compound	symmetry	functional	occupation n_5p per Sb atom	barycentre of the filled part of the Sb 5p band referenced to the Fermi energy [eV]	occupation n_3p per P atom	barycentre of the filled part of the P 3p band referenced to the Fermi energy [eV]
ZrTiSbP	P-6m2	DFT-r2SCAN	3.6	-2.92	3.8	-4.02